Calculated properties

## orthorhombic NiIrMo2 in No. 47
HSE06 results
remark: doubtful: it includes the strain energy of another functional's geometry
enthalpy of formation: -0.11 eV per atom